{"formula": "titanite-type AlCaSiO₄F", "case": "Al vacancy (VAl), in the growth that favours it most", "xc": "r2SCAN with HSE06 band edges", "remark": "further charges may be stable", "formation energy (charge +1, Fermi level at VBM) [eV]": 5.92, "formation energy (charge 0, Fermi level at VBM) [eV]": 6.75, "formation energy (charge -1, Fermi level at VBM) [eV]": 8.33, "formation energy (charge -2, Fermi level at VBM) [eV]": 9.78, "formation energy (charge -3, Fermi level at VBM) [eV]": 13.05}